1. gas-phase pre-insertion complex of RhCl(CO)₂ and SiF₂ leading to Rh(SiClF₂)(CO)₂, singlet: ωB97X-D3(BJ) Rh-Cl distance (bond that the reaction breaks) 2.32 Å, Rh-Cl Mayer bond order (bond that the reaction breaks) 0.86, Rh-Si distance (bond that the reaction forms) 2.16 Å, Rh-Si Mayer bond order (bond that the reaction forms) 1.34, Si-Cl distance (bond that the reaction forms) 4.49 Å, Si-Cl Mayer bond order (bond that the reaction forms) 0.09